Simulation summary

With PET-OMat-S (machine-learned potential), we obtain for In2AlP2Sb in Imm2 a V/N of 27 Å³/atom.